First-principles data

Q: What does HSE06 on r²SCAN geometries give for an extra W atom in phosphosilicate glass with one P to eight Si (charge 0, mean over cells' lowest sites) (remark: not checked against measurements; the glass is a bond-switching model)?
A: The solution energy (against a free W atom) is -4.38 eV.

Task: estimate the RPBE on r²SCAN geometries result for W-site vanadium in hexagonal C1 W1 in No. 187 (remark: not checked against measurements).
Answer: solution energy (against bulk V and bulk W) 0.10 eV

Task: estimate the RPBE on r²SCAN geometries result for Ru on C's site in HfC in Fm-3m (rich limits set by the pure elements or spontaneous vacancies, ignoring other compounds) (remark: not checked against measurements).
Answer: solution energy (Hf-rich, Ru from bulk Ru) 5.48 eV and solution energy (C-rich, Ru from bulk Ru) 6.60 eV

Q: What does RPBE on r²SCAN geometries give for Al-site Au in cubic Al1 Mo3 in No. 223 (remark: not checked against measurements)?
A: The solution energy (against bulk Au and bulk Al) is 1.63 eV.

Q: What does r²SCAN give for interstitial In in MoP in P-6m2 (remark: not checked against measurements; it pushes an atom of P off its site)?
A: The solution energy (against bulk In) is 7.84 eV.

Task: estimate the r²SCAN+rVV10 result for one Kr atom in La<sub>2</sub>Si<sub>2</sub>O<sub>7</sub> glass (most stable site in a single supercell, center 1.35 Å from the nearest unperturbed host atom, shortest guest–host distance d(Kr–O) = 3.02 Å) (remark: not checked against measurements; a learned potential made the glass; bonds of the glass change; counted from a lower form of the glass).
Answer: solution energy (from the free gas, negative if bound) 0.33 eV and zero-point correction to the solution energy 0.02 eV

Task: estimate the r²SCAN result for Si-site Co in cubic Ni3 Si1 in No. 221 (rich limits from the elemental reference phases or the onset of spontaneous vacancy formation, neglecting secondary compound phases) (remark: not checked against measurements).
Answer: solution energy (Ni-rich, Co from bulk Co) 0.54 eV and solution energy (Si-rich, Co from bulk Co) 2.28 eV

Q: What does optB86b-vdW on r²SCAN geometries give for Zr-site Co in orthorhombic Si2 Zr1 in No. 63 (rich limits from the elemental reference phases or the onset of spontaneous vacancy formation, neglecting secondary compound phases) (remark: not checked against measurements)?
A: The solution energy (Zr-rich, Co from bulk Co) is 2.89 eV and the solution energy (Si-rich, Co from bulk Co) is 0.88 eV.

Task: estimate the RPBE on rescaled r²SCAN geometries result for interstitial S in TaN in P-6m2 (most stable site, S takes a site of N and pushes that atom out, S next to 6 Ta and 4 N, host N displaced off the lattice sites, S taken from H2S with release of H2) (remark: not checked against measurements; the small cell strains the interstitial, raising its energy).
Answer: solution energy (without zero-point energy) 6.78 eV and solution energy (with zero-point energy from r2SCAN) 6.74 eV

Q: What does r²SCAN give for C-site Cd in cubic C1 Ta1 in No. 225 (rich limits from the elemental reference phases or the onset of spontaneous vacancy formation, neglecting secondary compound phases) (remark: not checked against measurements)?
A: The solution energy (Ta-rich, Cd from bulk Cd) is 7.08 eV and the solution energy (C-rich, Cd from bulk Cd) is 7.71 eV.

Q: What does r²SCAN+rVV10 on rescaled r²SCAN geometries give for fluorine trapped by the niobium vacancy in hexagonal N1 Nb1 in No. 187 (F coordinated by 2 Nb and 4 N, vacancy formation energy included, F referenced to F<sub>2</sub> gas and removed Nb to elemental Nb) (remark: not checked against measurements)?
A: The solution energy (without zero-point energy) is 1.44 eV and the solution energy (with zero-point energy from r2SCAN) is 1.49 eV.

Task: estimate the DD-PBE0 on r²SCAN geometries result for nickel interstitial in amorphous La<sub>2</sub>Si<sub>2</sub>O<sub>7</sub> (q = +3, midgap Fermi level, mean over the most stable site in each supercell) (remark: not checked against measurements; a learned potential made the glass; the glass settled further in some cells).
Answer: solution energy (against a free Ni atom) -0.99 eV

Q: What does optB86b-vdW on r²SCAN geometries give for C-site Ge in cubic C1 Ti1 in No. 225 (remark: not checked against measurements)?
A: The solution energy (against bulk Ge and diamond) is 3.49 eV.

Task: estimate the RPBE on r²SCAN geometries result for Mo-site Mg in tetragonal Mo1 Si2 in No. 139 (remark: not checked against measurements; may not be converged with the cell's size).
Answer: solution energy (against bulk Mg and bulk Mo) 3.28 eV

Task: estimate the r²SCAN result for an extra Mo atom in amorphous La2Si2O7 (charge +5, Fermi level at mid-gap, mean over cells' lowest sites) (remark: not checked against measurements; a learned potential made the glass).
Answer: solution energy (against bulk Mo) 0.61 eV and solution energy (against a free Mo atom) -5.00 eV

Task: estimate the r²SCAN+rVV10 on r²SCAN geometries result for an extra Ni atom in amorphous InGaZnO4 (charge +2, Fermi level at mid-gap, mean over cells' lowest sites) (remark: not checked against measurements; a learned potential made the glass).
Answer: solution energy (against bulk Ni) -1.72 eV and solution energy (against a free Ni atom) -6.56 eV